Relaxed structures from a DFT study of Zn on Ga's site at the Ga core of the Lomer edge dislocation in GaAs (F-43m)

They can include metastable forms and reference structures, such as a clean host or a free molecule. Learned potentials proposed many of the starting structures, and made any amorphous part.

The defect in the dipole's cell (As280Ga279Zn, net moment 0.9 μB), relaxed in r2SCAN:
560
Lattice="19.9079 -20.1493 -2.0116 19.9108 20.1493 1.9971 0 0 16.0337" pbc="T T T"
Ga 19.951 -18.002 -0.008
As 22.044 -16.574 -0.011
As 18.071 -16.512 -0.009
Ga 20.442 -12.252 -0.01
Ga 24.433 -12.294 -0.012
Ga 16.546 -12.14 -0.007
Ga 12.631 -11.974 -0.004
As 26.515 -10.895 -0.012
As 18.533 -10.753 -0.008
As 22.455 -10.815 -0.012
As 10.614 -10.668 -0.002
As 14.637 -10.674 -0.006
Ga 8.628 -6.667 0.002
Ga 12.604 -6.667 -0.004
Ga 16.502 -6.558 -0.007
Ga 20.371 -6.474 -0.009
Ga 24.38 -6.472 -0.011
Ga 28.47 -6.384 -0.011
Ga 32.583 -6.382 -0.012
As 10.614 -5.359 0
As 6.723 -5.216 0.002
As 14.507 -5.216 -0.005
As 18.359 -5.033 -0.007
As 22.321 -5.027 -0.009
As 26.358 -4.977 -0.011
As 34.693 -4.976 -0.012
As 30.526 -4.857 -0.011
Ga 9.38 -1.226 -0.012
Ga 11.82 -1.225 -0.004
Ga 5.579 -0.808 -0.013
Ga 15.669 -0.809 -0.005
Ga 1.548 -0.735 0.001
Ga 19.691 -0.739 -0.007
Ga 23.729 -0.697 -0.009
Ga 37.324 -0.696 -0.014
Ga 27.82 -0.621 -0.01
Ga 33.234 -0.62 -0.012
As 19.554 -19.404 1.995
Ga 18.291 -15.096 1.995
Ga 22.261 -15.146 1.989
As 20.329 -13.675 1.993
As 24.348 -13.743 1.994
As 16.475 -13.517 1.998
Ga 18.534 -9.359 1.996
Ga 22.457 -9.37 1.992
Ga 26.502 -9.403 1.991
Ga 10.615 -9.325 2.002
Ga 14.631 -9.328 1.998
As 8.604 -8.011 2.004
As 12.624 -8.011 1.999
As 16.581 -7.928 1.997
As 20.474 -7.899 1.995
As 24.467 -7.933 1.993
As 28.513 -7.881 1.992
Ga 10.622 -4.023 2.003
Ga 14.388 -3.851 1.998
Ga 6.841 -3.846 2.006
Ga 18.16 -3.618 1.996
Ga 22.132 -3.595 1.995
Ga 26.222 -3.521 1.994
Ga 34.832 -3.52 1.992
Ga 30.527 -3.363 1.993
As 8.794 -2.507 1.998
As 12.438 -2.502 2.001
As 5.119 -2.195 2.002
As 16.113 -2.204 1.998
As 20.051 -2.145 1.997
As 24.06 -2.116 1.996
As 36.992 -2.116 1.991
As 28.225 -2.023 1.994
As 32.829 -2.023 1.992
Zn 8.243 1.914 1.997
Ga 13.026 1.949 1.999
Ga 4.085 2.119 2.001
Ga 17.18 2.104 1.998
Ga 21.193 2.148 1.997
Ga 25.13 2.207 1.997
Ga 35.922 2.207 1.99
Ga 28.79 2.685 1.994
Ga 32.257 2.681 1.993
As 10.655 3.096 1.998
As 6.266 3.432 1.995
As 15.003 3.464 2
As 19.103 3.585 1.998
As 23.07 3.639 1.998
As 26.769 3.937 1.996
As 34.279 3.933 1.992
As 30.525 4.28 1.994
Ga 8.604 7.698 2
Ga 12.639 7.714 1.999
Ga 16.711 7.864 1.999
Ga 20.702 7.901 1.999
Ga 24.594 8.011 1.998
Ga 28.51 8.175 1.996
As 10.617 9.235 1.999
As 14.633 9.266 1.999
As 18.688 9.337 1.999
As 22.609 9.399 1.998
As 26.502 9.475 1.998
Ga 24.639 13.593 1.999
Ga 16.765 13.681 1.999
Ga 20.772 13.677 1.999
As 18.822 15.125 1.999
As 22.782 15.118 1.999
Ga 19.95 -18.003 3.999
As 22.044 -16.57 3.995
As 18.072 -16.511 3.999
Ga 20.443 -12.252 3.998
Ga 24.433 -12.29 3.995
Ga 16.547 -12.14 4.001
Ga 12.631 -11.974 4.004
As 26.515 -10.893 3.995
As 18.533 -10.753 4
As 22.455 -10.814 3.998
As 10.614 -10.668 4.006
As 14.638 -10.674 4.002
Ga 8.628 -6.667 4.008
Ga 12.604 -6.667 4.003
Ga 16.502 -6.558 4
Ga 20.371 -6.474 3.999
Ga 24.38 -6.472 3.997
Ga 28.469 -6.383 3.996
Ga 32.583 -6.382 3.996
As 10.614 -5.359 4.004
As 6.723 -5.217 4.006
As 14.507 -5.216 4.001
As 18.359 -5.033 4
As 22.322 -5.027 3.999
As 26.359 -4.977 3.998
As 34.693 -4.976 3.996
As 30.526 -4.857 3.997
Ga 9.378 -1.226 4.017
Ga 11.818 -1.224 4.003
Ga 5.582 -0.806 4.017
Ga 15.668 -0.809 4.001
Ga 1.55 -0.734 4.006
Ga 19.691 -0.739 4.001
Ga 23.729 -0.697 4
Ga 37.325 -0.696 3.994
Ga 27.82 -0.621 3.998
Ga 33.234 -0.62 3.996
As 7.731 0.531 3.97
As 13.478 0.538 3.994
As 3.681 0.694 3.998
As 17.555 0.697 4.001
As 21.588 0.747 4.001
As 25.624 0.819 4.001
As 35.429 0.819 3.994
As 29.278 1.348 3.998
As 31.766 1.343 3.997
Ga 10.644 4.616 3.984
Ga 6.395 4.885 3.973
Ga 14.835 4.909 4.002
Ga 18.886 5.008 4.002
Ga 22.851 5.055 4.002
Ga 26.679 5.31 4
Ga 34.371 5.307 3.996
Ga 30.526 5.58 3.998
As 8.587 6.19 3.998
As 12.661 6.217 4.007
As 16.799 6.411 4.004
As 20.815 6.478 4.003
As 24.665 6.634 4.001
As 28.516 6.841 4
As 32.535 6.841 3.997
Ga 10.618 10.739 4.003
Ga 14.644 10.754 4.004
Ga 18.686 10.782 4.003
Ga 22.608 10.793 4.002
Ga 26.511 10.822 4.002
As 16.678 12.221 4.004
As 24.561 12.222 4.002
As 12.63 12.271 4.004
As 20.668 12.252 4.002
Ga 22.99 16.537 4.001
Ga 19.015 16.558 4.002
As 21.094 18.007 4.001
As 19.552 -19.404 6.004
Ga 18.292 -15.096 6.004
Ga 22.26 -15.147 6
As 20.329 -13.675 6.002
As 24.349 -13.746 5.998
As 16.475 -13.517 6.006
Ga 18.534 -9.359 6.004
Ga 22.457 -9.369 6.002
Ga 26.503 -9.403 5.999
Ga 10.615 -9.325 6.01
Ga 14.631 -9.328 6.006
As 8.604 -8.012 6.011
As 12.624 -8.011 6.006
As 16.581 -7.929 6.004
As 20.474 -7.898 6.003
As 24.467 -7.933 6.002
As 28.513 -7.88 6.001
Ga 10.626 -4.033 6.012
Ga 6.84 -3.859 6.015
Ga 14.391 -3.854 6.005
Ga 18.162 -3.62 6.004
Ga 22.133 -3.595 6.004
Ga 26.223 -3.521 6.002
Ga 34.831 -3.52 6
Ga 30.527 -3.363 6.001
As 8.796 -2.526 6.009
As 12.441 -2.508 6.005
As 5.112 -2.214 6.007
As 16.114 -2.206 6.003
As 20.052 -2.145 6.005
As 24.061 -2.117 6.004
As 36.99 -2.116 5.999
As 28.224 -2.023 6.003
As 32.828 -2.023 6
Ga 8.162 1.858 5.987
Ga 13.034 1.912 6.002
Ga 4.058 2.093 6.003
Ga 17.176 2.1 6.005
Ga 21.191 2.147 6.005
Ga 25.129 2.207 6.005
Ga 35.922 2.207 5.998
Ga 28.79 2.685 6.003
Ga 32.257 2.681 6.001
As 10.611 3.092 5.999
As 6.241 3.455 5.997
As 14.99 3.463 6.006
As 19.097 3.584 6.007
As 23.068 3.639 6.006
As 26.768 3.937 6.004
As 34.28 3.934 6.001
As 30.525 4.28 6.002
Ga 8.603 7.699 5.997
Ga 12.639 7.716 6.007
Ga 16.71 7.864 6.008
Ga 20.701 7.901 6.007
Ga 24.594 8.012 6.006
Ga 28.51 8.175 6.004
As 10.617 9.235 6.007
As 14.633 9.266 6.01
As 18.688 9.337 6.008
As 22.609 9.399 6.006
As 26.502 9.475 6.006
Ga 24.639 13.593 6.006
Ga 16.765 13.681 6.008
Ga 20.772 13.677 6.006
As 18.822 15.125 6.006
As 22.782 15.118 6.003
Ga 19.95 -18.004 8.009
As 22.044 -16.569 8.006
As 18.072 -16.511 8.008
Ga 20.443 -12.252 8.007
Ga 24.435 -12.292 8.004
Ga 16.547 -12.139 8.01
Ga 12.631 -11.974 8.013
As 26.514 -10.892 8.005
As 18.533 -10.753 8.008
As 22.456 -10.816 8.005
As 10.614 -10.668 8.014
As 14.638 -10.674 8.01
Ga 8.63 -6.671 8.018
Ga 12.607 -6.671 8.013
Ga 16.504 -6.559 8.009
Ga 20.371 -6.474 8.007
Ga 24.381 -6.472 8.006
Ga 28.469 -6.383 8.005
Ga 32.582 -6.382 8.005
As 10.617 -5.365 8.014
As 6.722 -5.224 8.017
As 14.508 -5.219 8.009
As 18.36 -5.033 8.008
As 22.322 -5.027 8.008
As 26.359 -4.977 8.006
As 34.692 -4.976 8.004
As 30.525 -4.857 8.005
Ga 9.396 -1.246 8.012
Ga 11.833 -1.238 8.011
Ga 5.548 -0.829 8.014
Ga 15.677 -0.818 8.009
Ga 1.54 -0.742 8.015
Ga 19.692 -0.74 8.01
Ga 23.729 -0.697 8.008
Ga 37.323 -0.697 8.003
Ga 27.82 -0.621 8.007
Ga 33.233 -0.62 8.005
As 7.74 0.516 8.016
As 13.482 0.529 8.008
As 3.673 0.692 8.011
As 17.556 0.697 8.009
As 21.587 0.747 8.009
As 25.623 0.819 8.009
As 35.428 0.819 8.003
As 29.279 1.347 8.007
As 31.767 1.343 8.006
Ga 10.617 4.617 8.001
Ga 6.405 4.895 8.003
Ga 14.828 4.906 8.01
Ga 18.882 5.008 8.01
Ga 22.85 5.055 8.01
Ga 26.678 5.31 8.008
Ga 34.372 5.307 8.005
Ga 30.526 5.58 8.007
As 8.583 6.202 8.009
As 12.65 6.208 8.01
As 16.793 6.409 8.012
As 20.813 6.477 8.011
As 24.664 6.634 8.01
As 28.516 6.841 8.008
As 32.535 6.841 8.006
Ga 10.617 10.739 8.011
Ga 14.643 10.754 8.013
Ga 18.686 10.782 8.012
Ga 22.608 10.793 8.01
Ga 26.511 10.821 8.01
As 16.678 12.221 8.012
As 24.561 12.221 8.009
As 12.629 12.27 8.012
As 20.668 12.252 8.01
Ga 22.98 16.526 8.011
Ga 19.013 16.557 8.01
As 21.092 18.005 8.006
As 19.552 -19.404 10.013
Ga 18.292 -15.095 10.013
Ga 22.26 -15.146 10.012
As 20.329 -13.675 10.011
As 24.349 -13.745 10.009
As 16.475 -13.517 10.014
Ga 18.534 -9.359 10.012
Ga 22.457 -9.369 10.009
Ga 26.503 -9.403 10.011
Ga 10.616 -9.326 10.019
Ga 14.632 -9.329 10.015
As 8.604 -8.013 10.021
As 12.625 -8.013 10.017
As 16.581 -7.929 10.013
As 20.474 -7.898 10.011
As 24.467 -7.933 10.01
As 28.512 -7.88 10.01
Ga 10.624 -4.033 10.019
Ga 6.841 -3.862 10.022
Ga 14.393 -3.858 10.014
Ga 18.164 -3.622 10.013
Ga 22.133 -3.596 10.012
Ga 26.223 -3.521 10.011
Ga 34.83 -3.521 10.009
Ga 30.526 -3.363 10.01
As 8.794 -2.522 10.014
As 12.443 -2.513 10.017
As 5.112 -2.218 10.018
As 16.116 -2.209 10.014
As 20.052 -2.146 10.014
As 24.061 -2.117 10.012
As 36.99 -2.116 10.007
As 28.224 -2.023 10.011
As 32.828 -2.023 10.009
Ga 8.184 1.897 10.014
Ga 13.044 1.905 10.016
Ga 4.055 2.091 10.018
Ga 17.177 2.099 10.014
Ga 21.191 2.147 10.014
Ga 25.128 2.208 10.014
Ga 35.922 2.207 10.007
Ga 28.79 2.685 10.011
Ga 32.257 2.681 10.01
As 10.615 3.1 10.015
As 6.241 3.458 10.014
As 14.99 3.464 10.016
As 19.097 3.584 10.015
As 23.068 3.639 10.015
As 26.768 3.937 10.012
As 34.28 3.934 10.009
As 30.525 4.28 10.011
Ga 8.602 7.705 10.016
Ga 12.633 7.71 10.016
Ga 16.708 7.863 10.016
Ga 20.7 7.9 10.015
Ga 24.594 8.011 10.014
Ga 28.51 8.175 10.013
As 10.616 9.236 10.016
As 14.629 9.263 10.016
As 18.686 9.336 10.016
As 22.608 9.399 10.014
As 26.502 9.475 10.014
Ga 24.637 13.588 10.015
Ga 16.765 13.682 10.016
Ga 20.768 13.673 10.015
As 18.821 15.125 10.014
As 22.779 15.112 10.013
Ga 19.95 -18.003 12.018
As 22.043 -16.569 12.016
As 18.071 -16.511 12.017
Ga 20.442 -12.251 12.016
Ga 24.432 -12.289 12.014
Ga 16.546 -12.14 12.019
Ga 12.631 -11.974 12.021
As 26.515 -10.893 12.014
As 18.533 -10.753 12.017
As 22.454 -10.814 12.012
As 10.614 -10.668 12.023
As 14.638 -10.674 12.02
Ga 8.63 -6.671 12.027
Ga 12.607 -6.67 12.02
Ga 16.504 -6.56 12.018
Ga 20.372 -6.475 12.016
Ga 24.381 -6.472 12.015
Ga 28.469 -6.384 12.014
Ga 32.582 -6.382 12.013
As 10.616 -5.364 12.022
As 6.722 -5.223 12.025
As 14.508 -5.218 12.02
As 18.36 -5.034 12.018
As 22.322 -5.027 12.016
As 26.359 -4.977 12.015
As 34.692 -4.976 12.013
As 30.525 -4.857 12.014
Ga 9.398 -1.245 12.02
Ga 11.834 -1.238 12.021
Ga 5.547 -0.829 12.022
Ga 15.677 -0.818 12.02
Ga 1.539 -0.742 12.025
Ga 19.692 -0.74 12.018
Ga 23.729 -0.697 12.017
Ga 37.323 -0.698 12.012
Ga 27.82 -0.621 12.015
Ga 33.233 -0.62 12.013
As 7.74 0.516 12.01
As 13.483 0.53 12.024
As 3.673 0.693 12.025
As 17.556 0.697 12.019
As 21.587 0.747 12.018
As 25.623 0.819 12.018
As 35.428 0.819 12.011
As 29.279 1.348 12.015
As 31.767 1.343 12.014
Ga 10.617 4.617 12.03
Ga 6.405 4.896 12.026
Ga 14.828 4.906 12.022
Ga 18.882 5.008 12.02
Ga 22.85 5.055 12.019
Ga 26.678 5.31 12.017
Ga 34.371 5.307 12.013
Ga 30.525 5.58 12.015
As 8.583 6.202 12.023
As 12.65 6.208 12.022
As 16.793 6.409 12.02
As 20.813 6.478 12.019
As 24.664 6.634 12.018
As 28.516 6.841 12.017
As 32.535 6.841 12.014
Ga 10.617 10.739 12.022
Ga 14.643 10.754 12.019
Ga 18.685 10.781 12.02
Ga 22.606 10.791 12.019
Ga 26.511 10.82 12.019
As 16.677 12.221 12.019
As 20.666 12.25 12.019
As 24.56 12.219 12.019
As 12.629 12.27 12.02
Ga 22.975 16.522 12.018
Ga 19.011 16.555 12.019
As 21.09 18.003 12.017
As 19.553 -19.404 14.022
Ga 18.291 -15.095 14.022
Ga 22.26 -15.145 14.022
As 20.328 -13.675 14.019
As 24.346 -13.741 14.013
As 16.474 -13.517 14.023
Ga 18.534 -9.359 14.021
Ga 22.457 -9.369 14.018
Ga 26.502 -9.403 14.019
Ga 10.615 -9.325 14.028
Ga 14.631 -9.328 14.024
As 8.604 -8.012 14.031
As 12.624 -8.011 14.026
As 16.581 -7.928 14.023
As 20.474 -7.899 14.02
As 24.467 -7.933 14.019
As 28.513 -7.881 14.018
Ga 10.628 -4.032 14.028
Ga 6.84 -3.858 14.03
Ga 14.392 -3.855 14.023
Ga 18.162 -3.62 14.022
Ga 22.133 -3.595 14.02
Ga 26.223 -3.521 14.019
Ga 34.831 -3.521 14.017
Ga 30.527 -3.363 14.018
As 8.796 -2.524 14.019
As 12.442 -2.507 14.03
As 5.111 -2.214 14.029
As 16.115 -2.206 14.026
As 20.052 -2.145 14.022
As 24.061 -2.117 14.021
As 36.99 -2.116 14.016
As 28.225 -2.023 14.019
As 32.828 -2.023 14.017
Ga 8.159 1.859 14.041
Ga 13.035 1.912 14.03
Ga 4.058 2.093 14.034
Ga 17.176 2.1 14.024
Ga 21.191 2.147 14.022
Ga 25.129 2.208 14.022
Ga 35.922 2.207 14.015
Ga 28.79 2.685 14.019
Ga 32.257 2.681 14.019
As 10.61 3.093 14.032
As 6.24 3.457 14.029
As 14.99 3.463 14.026
As 19.098 3.584 14.024
As 23.068 3.639 14.023
As 26.768 3.937 14.021
As 34.279 3.934 14.018
As 30.525 4.28 14.019
Ga 8.603 7.7 14.035
Ga 12.639 7.716 14.025
Ga 16.71 7.864 14.024
Ga 20.701 7.901 14.024
Ga 24.594 8.011 14.023
Ga 28.51 8.175 14.021
As 10.617 9.235 14.025
As 14.633 9.267 14.023
As 18.688 9.337 14.024
As 22.609 9.399 14.023
As 26.502 9.475 14.023
Ga 24.637 13.588 14.023
Ga 16.764 13.681 14.024
Ga 20.768 13.673 14.023
As 18.821 15.124 14.023
As 22.778 15.112 14.022
As 13.478 0.538 16.039
As 3.68 0.693 16.038
As 17.556 0.697 16.028
As 21.588 0.747 16.026
As 25.624 0.819 16.026
As 35.428 0.819 16.02
As 29.278 1.348 16.024
As 31.766 1.343 16.023
Ga 10.644 4.616 16.047
Ga 14.835 4.909 16.03
Ga 18.886 5.008 16.028
Ga 22.851 5.055 16.027
Ga 26.679 5.31 16.025
Ga 34.371 5.307 16.022
Ga 30.526 5.58 16.024
As 8.586 6.191 16.033
As 12.661 6.217 16.025
As 16.799 6.411 16.028
As 20.815 6.478 16.028
As 24.665 6.634 16.027
As 28.516 6.841 16.025
As 32.535 6.841 16.023
Ga 10.618 10.739 16.03
Ga 14.644 10.754 16.029
Ga 18.686 10.782 16.029
Ga 22.608 10.793 16.028
Ga 26.511 10.821 16.028
As 16.678 12.221 16.029
As 24.561 12.221 16.028
As 12.63 12.271 16.029
As 20.668 12.252 16.029
Ga 22.978 16.525 16.025
Ga 19.012 16.556 16.028
As 21.091 18.005 16.028
As 7.728 0.53 16.052
Ga 6.394 4.887 16.056
